Cl_S in Cd4SeS3 (I-42m, #121) was studied in a hydrogen-like model (on r²SCAN's band mass) (remark: a hydrogen-like estimate), where its dopant donor ionisation energy from the conduction-band edge equals 0.02 eV and its deepest defect level measured from the nearest band edge equals 0.02 eV.
Cl on S's site in Cd5SeS4 (I4/m) was studied in a hydrogen-like model (on r²SCAN's band mass) (remark: a hydrogen-like estimate), where its dopant donor ionisation energy from the conduction-band edge equals 0.00 eV and its deepest defect level measured from the nearest band edge equals 0.00 eV.
Within a hydrogen-like model (on r²SCAN+rVV10's band mass), F_O in Cd3ZnO4 (Pmn21, #31) (remark: a hydrogen-like estimate) is found to have a dopant donor ionisation energy from the conduction-band edge of 0.01 eV and a deepest defect level measured from the nearest band edge of 0.01 eV.